## BaLaCuSe3 [Cmcm]
r2SCAN results
volume: 28.1 Å³ per atom

## Li₂MnAuF₈ [P1̄]
r2SCAN+U+rVV10 results
volume: 11.5 Å³ per atom

## Rb₂LiAlF₆ [Fm3̄m]
PBEsol results
volume: 13.1 Å³ per atom

## LiCaH₃ [Imma]
r2SCAN results
volume: 9.7 Å³ per atom

## CsMn₄Cl₉ [I4₁/a]
r2SCAN+U+rVV10 results
volume: 24.7 Å³ per atom

## KCaZr2F11 [P-1]
r2SCAN results
volume: 16.6 Å³ per atom

## CsRbO [P4/nmm]
r2SCAN+rVV10 results
volume: 26.1 Å³ per atom

## TiHCl2 [C2/m]
r2SCAN+U results
volume: 23.9 Å³ per atom